First-principles data

* CuSe2 in Pnnm, (100) surface, 12.4 Å film: GGA-PBE density of electronic states g(E) within roughly 0.2 eV on either side of the Fermi level 0.478 states/eV per atom
* TaNb3AsP3 in Cm, (010) surface, 8.4 Å film: GGA-PBE density of electronic states g(E) within roughly 0.2 eV on either side of the Fermi level 0.636 states/eV per atom